DFT results

alpha-GaN, Fe interstitial (Feᵢ), charge +3, spin 5/2, about C3v symmetry, nucleus: Ga with 4 N at 1.93 to 1.99 Å, 3.87 Å from the atom with the most spin, mean of 3 alike / HSE06 (remark: the isotropic part lacks core polarization) / A_iso(⁶⁹Ga) -2.37 MHz / Ga-69 dipolar hyperfine constant A_dip (A∥ = A_iso + 2A_dip) 0.32 MHz